First-principles data

Task: estimate the r²SCAN result for a thin (010)-oriented layer of TiNi5 (t ≈ 10 Å, outermost Ni atoms replaced with Au).
Answer: D(E) averaged from about 0.2 eV below to about 0.2 eV above E_F 0.563 states/eV per atom

Q: What does HSE06 give for the (11-20) surface of CrRh3 (P-6m2) (4.0 Å film)?
A: The D(E) averaged from about 0.2 eV below to about 0.2 eV above E_F is 0.683 states/eV per atom.